[DFT (PBEsol)] Nb2W3Mo4 (P-3m1), (10-10) surface, 7.7 Å film: WF = 4.13 eV
[r2SCAN+SOC] CaRuIrSi2 (I-4m2), (100) surface, 4.1 Å film: WF = 4.25 eV
[hybrid DFT (HSE06)] (010) monoclinic Au6Ag5Sn surface (C2/m), d_slab = 8.7 Å: WF = 4.32 eV
[r2SCAN+D3(BJ)] (110) tetragonal Ti2Nb2CN3 surface (P4/mmm), d_slab = 4.3 Å: WF = 2.97 eV
[hybrid DFT (HSE06)] (110) monoclinic Au3Sn2Sb2 surface (C2/m), d_slab = 8.1 Å: WF = 4.39 eV
[DFT (PBEsol)] Nb3Mo2Ru, (010) film, ~14 Å slab cut parallel to the {110} planes of the cubic parent structure: WF = 4.41 eV
[r2SCAN+rVV10] (100) orthorhombic FePd3Cu surface (Cmcm), d_slab = 5.8 Å: WF = 4.83 eV
[DFT (r2SCAN)] (100) orthorhombic W5Ag3 surface (Immm), d_slab = 6.7 Å (remark: doubtful: the cells may differ in a second way, such as a distortion that only some of them made, so their differences needn't come from the stated change): WF = 4.41 eV
[DFT (r2SCAN)] Po (R-3m), (11-20) surface, 11.9 Å film (remark: doubtful): WF = 4.54 eV
[DFT (r2SCAN)] (100) tetragonal CrMnAl surface (I4mm), d_slab = 5.7 Å (remark: doubtful: the cell's symmetry or starting geometry may have kept it from a lower structure): WF = 4.45 eV
[DFT (PBEsol)] Rb2NbCl6 (Fm-3m), (111) surface, 23.0 Å film: WF = 3.95 eV
[HISS] Nb3W (R-3m), (0001) surface, 4.6 Å film: WF = 3.43 eV
[DFT (PBEsol)] Zr4FeGa (P4/mcc), (110) surface, 9.1 Å film: WF = 3.23 eV
[DFT (LDA)] (110) tetragonal CoPtNi2Al4 surface (P4mm), d_slab = 10.2 Å: WF = 4.91 eV
[DFT (r2SCAN)] (010) monoclinic Y6AsSb5 surface (C2/m), d_slab = 19.3 Å: WF = 4.13 eV
[DFT (PBEsol)] (11-20) trigonal HfTa2NbN4 surface (P3m1), d_slab = 6.0 Å: WF = 4.02 eV